When Si:Hf₀.₅Zr₀.₅O₂ in the antipolar Pbca phase, 6.25 cation% Si (clamped to the polar phase's (111) plane at +3% biaxial strain, in its own lowest orientation, one quasi-random Hf15Zr15Si2O64 cell) is calculated with r2SCAN meta-GGA (remark: not checked against measurements), the energy with respect to the monoclinic-phase film is 96.6 meV per formula unit.